Computed values

SrCo<sub>2</sub>Ge<sub>2</sub> (No. 139) / r2SCAN meta-GGA / elongation of the Wulff shape: 1 / ECS flatness: 1.45 / mean surface energy of the equilibrium morphology: 1.103 J m-2 / formation energy of a 5 nm nanoparticle: -0.199 eV atom⁻¹ / Wulff crystal sphericity: 0.91
Sr<sub>2</sub>Ga<sub>3</sub> (No. 63), (010) facet / RPBE (remark: on (010), next to Sr) / E<sub>a</sub>(H<sub>2</sub>(g) dissociative adsorption, RPBE): 0.457 eV / DFT-RPBE transition state energy for dissociative chemisorption of H<sub>2</sub>: 0.46 eV
Ga<sub>3</sub>AsS<sub>3</sub> (No. 8) / r2SCAN+rVV10 / shear modulus of elasticity: 29 GPa / elastic modulus (E): 73 GPa
PbSb2O6-type calcium metaantimonate (No. 162), (0001) facet / the study of adsorption in HSE06 (starting from r2SCAN's structures) / HSE06 adsorption energy of H<sub>2</sub>O: -1.11 eV
Sc<sub>17</sub>GaIr<sub>6</sub>O<sub>36</sub> (No. 1) / r2SCANh / calculated E<sub>gap</sub> with SO coupling: 3.31 eV / density: 6.13 g/cm³ / formation energy ΔE<sub>cp</sub> relative to the most competing phases: 58 meV atom⁻¹
MgIn2N2 (R-3m) / r2SCAN+rVV10 / B<sub>0</sub>: 118 GPa
Sm2Co5Ga2 (R-3m), (11-26) surface / r2SCAN meta-GGA / surface formation energy: 1.58 J m-2
eta-MgZn<sub>2</sub> (No. 194) / RPBE (remark: relaxed again to a volume 8% larger than its try's) / DFT-RPBE adsorption energy E<sub>ads</sub> of C: 3.51 eV
orthorhombic perovskite sodium antimonate, ion: O, by: vacancy, directions: 1 / a learned potential (on structures that it relaxed and DFT didn't) / activation energy for oxygen migration by the vacancy mechanism along the most favourable path, from a machine-learned interatomic potential: 0.88 eV
Sc2In2N (R-3m) / r2SCAN meta-GGA / density: 5.83 g/cm³ / formation energy ΔE<sub>cp</sub> relative to the most competing phases: 105 meV atom⁻¹ / E<sub>coh</sub>: 4.58 eV atom⁻¹ / density of states at the Fermi level: 0.57 per eV per atom
olivine-type calcium thiosilicate, (100) facet / r2SCAN meta-GGA / surface formation energy: 0.60 J m-2
TiRe<sub>3</sub> (No. 123) / r2SCAN meta-GGA / calculated bandgap energy: 0.00 eV
ThIr<sub>2</sub>O<sub>6</sub> (No. 162) / r2SCAN meta-GGA / density: 10.03 g/cm³ / formation energy ΔE<sub>cp</sub> relative to the most competing phases: 208 meV atom⁻¹ / E<sub>coh</sub>: 5.96 eV atom⁻¹ / density of states at the Fermi level: 0.57 per eV per atom
Zr8O2N3 (R-3m) / r2SCAN meta-GGA / shear modulus of elasticity: 59 GPa / elastic modulus (E): 159 GPa
Mg<sub>4</sub>ScAl<sub>3</sub>Cr<sub>4</sub>S<sub>16</sub> (No. 10), (110) facet / r2SCAN meta-GGA / surface formation energy: 0.70 J m-2
La5Ru2 (C2/c) / r2SCAN meta-GGA / magnetization M: 0.00 μ_B/atom
marcasite-type RuSb2 (Pnnm), (110) surface / r2SCAN meta-GGA / surface formation energy: 1.29 J m-2
antipovite (Cu<sub>5</sub>O<sub>2</sub>(PO<sub>4</sub>)<sub>2</sub>) / r2SCAN meta-GGA / magnetization M: 0.00 μ_B/atom
Dy<sub>2</sub>Ho<sub>2</sub>Ir<sub>3</sub> (No. 166) / r2SCAN meta-GGA / density: 13.31 g/cm³ / formation energy ΔE<sub>cp</sub> relative to the most competing phases: -3 meV atom⁻¹ / density of states at the Fermi level: 0.42 per eV per atom
AgHgS (No. 12) / r2SCAN meta-GGA / atomic volume: 24.2 Å³/atom
Zn(IO<sub>3</sub>)(OH) (No. 9) / DD-r2SCANH with spin-orbit coupling / excess of the smallest direct bandgap over the fundamental bandgap at the DD-r2SCANH level: 0.22 eV
tetragonal NaGaTe2 (No. 140) / r2SCAN+rVV10 / atomic volume: 28.3 Å³/atom
Ti3Cu4Al2 (Cmcm), (001) surface / r2SCAN meta-GGA / surface formation energy: 1.89 J m-2
anhydrite II (calcium sulphate), (100) facet / r2SCAN+rVV10 / IP: 7.76 eV